Simulation summary

1. PtInTe4 (No. 12): r2SCAN+rVV10 states at the Fermi level per eV per atom of its element (Pt 5d) 0.13, states at the Fermi level per eV per atom of its element (In 5s) 0.028, states at the Fermi level per eV per atom of its element (In 5p) 0.091, states at the Fermi level per eV per atom of its element (Te 5s) 0.016, states at the Fermi level per eV per atom of its element (Te 5p) 0.47
2. K5Se3 (I4/m): r2SCAN+rVV10 energy above hull 0.0 meV/atom, cohesive energy 2.85 eV/atom, density 2.92 g/cm³
3. Ag3Bi3SnSe8 (R-3m): r2SCAN+rVV10 volume 26 Å³ per atom
4. Ba5MgAu2 (No. 140): r2SCAN meta-GGA site moments (Mg) -0.17 μB
5. Sc2TeSe (P-6m2): r2SCAN meta-GGA absorption of a small sphere in water (400 to 700 nm) 21 μm²/μm³, absorption of a small sphere in water (700 to 1350 nm) 12 μm²/μm³
6. Y3AgO6 (P-1): r2SCAN shifted to the HSE06 gap refractive index at 589 nm (at 36° from a) 1.98, refractive index at 589 nm (at 26° from c) 2.48, refractive index at 589 nm (at 16° from b) 2.59
7. CdMnSnCl6 (No. 163): r2SCAN+U+rVV10 volume 26 Å³ per atom
8. Cs3La(AsO4)2 (No. 164): r2SCAN meta-GGA electron mass (in the ab plane) 0.51 m_e, electron mass (along c) 0.46 m_e